DFT results

- Al(CH3)2Cl/InAs(110) (clean surface), molecular adsorbate, areal density 0.64 nm⁻²: r²SCAN+rVV10 Q_Bader(adsorbate), net 0.01 e, E_vac(after adsorption) − E_vac(before adsorption) 0.09 eV